Calculated properties

Q: What does BEEF-vdW on rescaled rev-vdW-DF2 geometries give for the Si-terminated NiSi₂(111) surface with one Si atom at 4.6 Å depth replaced by Ga (remark: the same calculation in rev-vdW-DF2 missed its lab check on pure metals)?
A: The substitutional incorporation energy (Ga source: gaseous GaH₃ minus 3/2 H₂, Si sink: crystalline Si) is -1.56 eV.

Task: estimate the rev-vdW-DF2 result for the reaction CH2CH* → CH2* + CH* on Co/Si-terminated CoSi(100) (remark: this method missed its lab check).
Answer: transition-state energy relative to the adsorbed reactant 1.61 eV